- thermal ALD of Ni on Ni(111) from NiCp(NO), then O2, doses: 10 Pa for 2 s then 100 Pa for 10 s, with 5 s purges: a mean-field microkinetic model on optB88-vdW//rev-vdW-DF2 (worse than guessing on published processes) (remark: this model missed its lab check; the growth of metal is probably false, as such processes give oxides; the model has no sink for the precursor's carbon, so any that stays limits growth; saturation is unsure, as dense layers rebuild the surface) ALD window start temperature (temperature scan 50 to 400 °C) 275 °C
- Ru thermal ALD on Ru(10-11) with Ru(DMBD)(CO)₃ as the precursor and H₂O as the co-reactant, doses: 10 Pa for 2 s then 100 Pa for 10 s, with 5 s purges, dmbd: 2,3-dimethylbutadiene: a mean-field microkinetic model on r2SCAN+rVV10//rev-vdW-DF2 (worse than guessing on published processes) (remark: this model missed its lab check; the precursor already loosens a ligand as it lands; the model has no sink for the precursor's carbon, so any that stays limits growth) ALD window start temperature (temperature scan 50 to 400 °C) 275 °C